SrCaCu2Cl8 in I422 / DFT-PBEsol / net moment: 0.15 μB/atom
(11-20)-oriented rhombohedral CrB2 surface in R-3m, 5.8-Å-thick slab / r2SCAN+SOC / net moment: 0.22 μB/atom